Simulation summary

formula & expt. & functional & density [g/cc] & energy relative to the most stable decomposition products [meV atom⁻¹] & cohesive energy (E_coh) [eV per atom] \\
\hline
zincblende ZnS & density = 4.08 g/cm³ (cubic), cohesive energy = 609 kJ/mol, or 3.16 eV per atom (zinc blende) & r2SCAN+rVV10 & 4.18 & -571 & 3.34 \\